Computed values

At the r2SCAN (VASP, relaxed, force limit: 0.015) level, the Si²⁺–O–Si³⁺ pathway for sulfur migration across bridge 30 (Si–O–Si = 148°) at the model C Si(110)–SiO2 interface shows a migration barrier of 0.36 eV. According to r2SCAN (VASP, relaxed, force limit: 0.015), the Si atom jump along Si(1+)–O–Si(4+) (across 8, θ(Si–O–Si) = 135°) in Si(110)/SiO2 interface model A at a strain of -0.1% has a migration barrier of 1.90 eV.